{"compound": "LaYNb₂O₈", "space_group": "C2", "system": "neutral native Nb interstitial, 24-atom simulation cell", "method": "GGA-PBE", "cell spin magnetic moment [Bohr magnetons]": 1, "largest local magnetic moment (spin contribution) [Bohr magnetons]": 0.343}
{"compound": "calcite-type InBO₃", "space_group": "R3̄c", "system": "neutral In vacancy, 40-atom simulation cell", "method": "r²SCAN", "cell spin magnetic moment [Bohr magnetons]": 2.999, "largest local magnetic moment (spin contribution) [Bohr magnetons]": 0.292}
{"compound": "MoSeTe", "space_group": "P6̄m2", "system": "As dopant on a Se site, sublattice concentration 1/8", "method": "LDA", "remark": "doubtful", "cell spin magnetic moment [Bohr magnetons]": 0.000, "largest local magnetic moment (spin contribution) [Bohr magnetons]": 0.000}
{"compound": "MgNiO2", "space_group": "R-3m", "system": "neutral H interstitial, 28-atom cell", "method": "AM05", "cell spin magnetic moment [Bohr magnetons]": 13, "largest local magnetic moment (spin contribution) [Bohr magnetons]": 1.511}
{"compound": "ordered LiTa₀.₅Nb₀.₅O₃", "space_group": "R3", "system": "neutral Li antisite on the Ta site, 40-atom simulation cell", "method": "GGA-PBEsol", "cell spin magnetic moment [Bohr magnetons]": 4, "largest local magnetic moment (spin contribution) [Bohr magnetons]": 0.776}
{"compound": "CsCl-type CsI", "space_group": "Pm-3m", "system": "neutral Cs interstitial, 32-atom cell", "method": "GGA-PBE", "remark": "doubtful: the moment doesn't fit the electron count, so bands are partly filled on this k-mesh", "cell spin magnetic moment [Bohr magnetons]": 0.750, "largest local magnetic moment (spin contribution) [Bohr magnetons]": 0.014}
{"compound": "Mg4ZnO5", "space_group": "C2/m", "system": "Li substituting for Mg (site 1 of 2), 8.33% Li", "method": "PBE+D3(BJ)", "remark": "doubtful: the moment doesn't fit the electron count, so bands are partly filled on this k-mesh", "cell spin magnetic moment [Bohr magnetons]": 0.894, "largest local magnetic moment (spin contribution) [Bohr magnetons]": 0.108}
{"compound": "SrH2", "space_group": "Fm-3m", "system": "neutral H vacancy, 24-atom cell", "method": "PBE+D3", "remark": "doubtful", "cell spin magnetic moment [Bohr magnetons]": 0.181, "largest local magnetic moment (spin contribution) [Bohr magnetons]": 0.019}
{"compound": "Mg₆SnZnO₈", "space_group": "C2/m", "system": "Al dopant on a Mg site (site 1 of 3), 8.33% Al doping", "method": "HSE03", "remark": "doubtful", "cell spin magnetic moment [Bohr magnetons]": 0.000, "largest local magnetic moment (spin contribution) [Bohr magnetons]": 0.000}
{"compound": "alpha-cristobalite SiO₂", "system": "neutral Si vacancy, 24-atom simulation cell", "method": "GGA-PBEsol", "cell spin magnetic moment [Bohr magnetons]": 4, "largest local magnetic moment (spin contribution) [Bohr magnetons]": 0.768}
{"compound": "Si₂C₃", "space_group": "R3̄m", "system": "B dopant on a C site (next to 4 Si), 16.7% B doping", "method": "r²SCAN", "remark": "doubtful", "cell spin magnetic moment [Bohr magnetons]": 0.272, "largest local magnetic moment (spin contribution) [Bohr magnetons]": 0.094}
{"compound": "ilmenite-type LiAsO₃", "space_group": "R3̄", "system": "Sn dopant on an As site, 12.5% Sn doping", "method": "PBE+D3", "cell spin magnetic moment [Bohr magnetons]": 1, "largest local magnetic moment (spin contribution) [Bohr magnetons]": 0.059}
{"compound": "ZrTiO4", "space_group": "Pmc21", "system": "P substituting for O (next to 2 Zr), 6.25% P", "method": "GGA-PBE", "cell spin magnetic moment [Bohr magnetons]": 1.001, "largest local magnetic moment (spin contribution) [Bohr magnetons]": 0.339}
{"compound": "Cs₄PdPtC₄", "space_group": "P3̄m1", "system": "Cu dopant on a Pd site, sublattice concentration 1/4", "method": "optB88-vdW", "remark": "doubtful", "cell spin magnetic moment [Bohr magnetons]": 0.500, "largest local magnetic moment (spin contribution) [Bohr magnetons]": 0.108}
{"compound": "Cd₆SSe₅", "space_group": "P3m1", "system": "neutral Cd vacancy (site 2 of 6), 36-atom simulation cell", "method": "PBE+D3", "remark": "doubtful: the moment doesn't fit the electron count, so bands are partly filled on this k-mesh", "cell spin magnetic moment [Bohr magnetons]": 0.821, "largest local magnetic moment (spin contribution) [Bohr magnetons]": 0.127}
{"compound": "ordered Sc₀.₂₅Ga₀.₂₅Al₀.₅N", "space_group": "P3m1", "system": "neutral N vacancy (next to 3 Ga and 1 Sc), 32-atom simulation cell", "method": "LDA", "remark": "doubtful", "cell spin magnetic moment [Bohr magnetons]": 0.100, "largest local magnetic moment (spin contribution) [Bohr magnetons]": 0.024}
{"compound": "W2S3Se", "space_group": "P-3m1", "system": "Nb substituting for W (next to 3 S and 3 Se), 8.33% Nb", "method": "HSE", "remark": "doubtful", "cell spin magnetic moment [Bohr magnetons]": 0.500, "largest local magnetic moment (spin contribution) [Bohr magnetons]": 0.136}
{"compound": "Al₃As₂Sb", "space_group": "P3m1", "system": "Ge dopant on a Sb site, sublattice concentration 1/4", "method": "RPBE", "remark": "doubtful", "cell spin magnetic moment [Bohr magnetons]": 0.376, "largest local magnetic moment (spin contribution) [Bohr magnetons]": 0.081}
{"compound": "MoSSe", "space_group": "Cm", "system": "Br dopant on a S site (site 1 of 4), 25% Br doping", "method": "PBE+D3(BJ)", "remark": "doubtful", "cell spin magnetic moment [Bohr magnetons]": 0.429, "largest local magnetic moment (spin contribution) [Bohr magnetons]": 0.270}
{"compound": "GaTe", "system": "neutral Te antisite on the Ga site in a sheet, 36-atom simulation cell, biaxially strained in-plane by +2.4%", "method": "GGA-PBE", "cell spin magnetic moment [Bohr magnetons]": 1, "largest local magnetic moment (spin contribution) [Bohr magnetons]": 0.169}
{"compound": "GaVTe4", "space_group": "P2/m", "system": "neutral Ga vacancy, 24-atom cell", "method": "HSEsol", "cell spin magnetic moment [Bohr magnetons]": 0.002, "largest local magnetic moment (spin contribution) [Bohr magnetons]": 1.771}
{"compound": "ordered Sn₀.₅Si₀.₅O₂", "space_group": "P2₁", "system": "Ta dopant on a Sn site, sublattice concentration 1/4", "method": "revTPSS", "cell spin magnetic moment [Bohr magnetons]": 1, "largest local magnetic moment (spin contribution) [Bohr magnetons]": 0.359}
{"compound": "MgGaAlO4", "space_group": "Imma", "system": "Bi substituting for Mg, 1 in 4", "method": "GGA-PBE", "remark": "doubtful", "cell spin magnetic moment [Bohr magnetons]": 0.451, "largest local magnetic moment (spin contribution) [Bohr magnetons]": 0.145}
{"compound": "ordered Hf₀.₅Ti₀.₅O₂", "space_group": "Pmc2₁", "system": "neutral Hf vacancy, 24-atom simulation cell", "method": "GGA-PBEsol", "cell spin magnetic moment [Bohr magnetons]": 2}